Compound & System & Theory & Remark & Result \\
\hline
amorphous HfO2 with 6.7 OH per nm² & reaction SiCl4 → SiCl3* + Cl*, 1.19 nm² cell & HSE06-D3(BJ)//r2SCAN+rVV10 & not checked against measurements; one patch of a glass that a learned potential made & reaction energy with the products still adsorbed, referenced to the separated reactants -1.43 eV \\
clean (110) facet of W & reaction MoF6 → MoF5* + F* at a full inhibitor layer of ethanol (bound by EtOH → C2H5O* + ½ H2; 6.7 per nm²), less one molecule per cell,, lateral cell area: 1.48 nm² & r2SCAN+rVV10 & not checked against measurements; the inhibitors move aside, over an unknown barrier; the reference layer relaxed to a lower form & reaction energy with the products still adsorbed, referenced to the separated reactants -3.00 eV \\
low-cristobalite SiO$_{2}$(101) carrying 4.9 surface-bound OCH$_{3}$ species per nm² & reaction RuO4 → RuO4* (with its Ru=O added across a bond of the surface's Si, which opens), lateral cell area: 1.63 nm² & optB88-vdW//r2SCAN+rVV10 & not checked against measurements; the product is barely a minimum & reaction energy with the products still adsorbed, referenced to the separated reactants 1.43 eV \\
clean TiN(100) & reaction Mo(CO)6 → Mo(CO)5* + CO* at a full inhibitor layer of isopropanol (bound by iPrOH → C3H7O* + ½ H2; 5.0 per nm²), less one molecule per cell,, lateral cell area: 1.78 nm² & optB88-vdW//r2SCAN+rVV10 & not checked against measurements & reaction energy with the products still adsorbed, referenced to the separated reactants 0.57 eV \\
clean (111) facet of Pt & reaction Ru(dmpd)2 → Ru(dmpd)* + dmpd* (Ru(dmpd)2 = bis(2,4-dimethylpentadienyl)ruthenium), lateral cell area: 1.07 nm² & r2SCAN+rVV10 & not checked against measurements; its electronic state is in doubt & reaction energy with the products still adsorbed, referenced to the separated reactants -3.84 eV \\
clean (111) facet of Cu & reaction CoCp(CO)2 → Co(C5H5)(CO)* + CO* (CoCp(CO)2 = dicarbonyl(cyclopentadienyl)cobalt) at a full inhibitor layer of acetylacetone (enol) (bound by Hacac → C5H7O2* + ½ H2; 2.7 per nm²), lateral cell area: 1.48 nm² & r2SCAN+rVV10 & not checked against measurements; the inhibitors move aside, over an unknown barrier & reaction energy with the products still adsorbed, referenced to the separated reactants -0.93 eV \\
(2×1)-reconstructed Si(100) with each dimer capped by one NH$_{2}$ and one H (NH$_{2}$ groups all on the same side of the row) & reaction [C4H9S]* + Ru(EtCp)2 → EtCp* + [C4H9S]Ru(EtCp) (Ru(EtCp)2 = bis(ethylcyclopentadienyl)ruthenium) at a full inhibitor layer of butanethiol (bound by BuSH + NH2* → C4H9S* + NH3; 3.4 per nm²), less one molecule per cell,, lateral cell area: 1.18 nm² & HSE06-D3(BJ)//r2SCAN+rVV10 & not checked against measurements & reaction energy from the separated reactants to the separated products 2.47 eV \\
clean (0001) facet of Ru & reaction HfCl4 → HfCl3* + Cl* at a full inhibitor layer of 1-hexene (bound by BuCHCH2 → C6H11* + ½ H2; 4.4 per nm²), less one molecule per cell,, lateral cell area: 1.57 nm² & r2SCAN+rVV10 & not checked against measurements; the inhibitors move aside, over an unknown barrier & reaction energy with the products still adsorbed, referenced to the separated reactants -1.36 eV \\